Simulation summary

r²SCAN run on MoB (space group I41/amd, no. 141), (112) facet finished: surface energy = 2.72 J/m²
r2SCAN+rVV10 run on BaSb2O4 (space group C2/m, no. 12) finished: density = 5.10 g/cm³, energy above competing phases = 6 meV/atom, cohesive energy = 4.73 eV/atom